First-principles data

ωB97X-D3(BJ) gives the bimolecular gas-phase abstraction step H + IrH(PF<sub>3</sub>)<sub>4</sub> → Ir(PF<sub>3</sub>)<sub>4</sub> + H<sub>2</sub> a Hirshfeld atomic charge of iridium in product 1 of -0.24 e, a d(H–H) of the new bond in the second product of 0.76 Å and a MBO(H–H) for the new bond in product 2 of 1.00.